First-principles data

| formula | space group | case | functional | remark | highest-frequency Γ mode without LO–TO splitting [cm-1] |
|---|---|---|---|---|---|
| Cd4BeSe3Te2 | Imm2 | at 1 GPa | PBEsol | without LO-TO splitting | 442 |
| AlPO4 | Cmcm | - | r2SCAN | without LO-TO splitting | 1198 |
| SnGaAlI6 | R3 | +0.5% uniaxial strain along [1-100] | r2SCAN+D3(BJ) | without LO-TO splitting | 375 |
| BiIn4Sb2Se | I-42m | - | PET-OMAD-S (machine-learned potential) | without LO-TO splitting | 175 |
| VWSi2C4 | P3m1 | - | r2SCAN | without LO-TO splitting | 801 |
| Sr2BiSbO6 | R-3 | - | r2SCAN | without LO-TO splitting | 684 |
| Ni2FeTe4 | C2/m | at 10 GPa | PBEsol | without LO-TO splitting | 255 |
| CdKSbCl6 | P312 | -2% biaxial strain in the (0001) plane | PBEsol | without LO-TO splitting | 249 |
| WLuSr2O6 | C2/m | - | PET-OMAD-S (machine-learned potential) | without LO-TO splitting | 758 |
| PtPdF6 | R-3 | - | HSE06 | doubtful: it relaxed to a cell whose proportions differ from the given one's by over 8%; without LO-TO splitting | 921 |
| cubic rubidium calcium tribromide | - | - | optB88-vdW | without LO-TO splitting | 221 |
| SrCa2O3 | P-3m1 | at 6 GPa | PBEsol | without LO-TO splitting | 520 |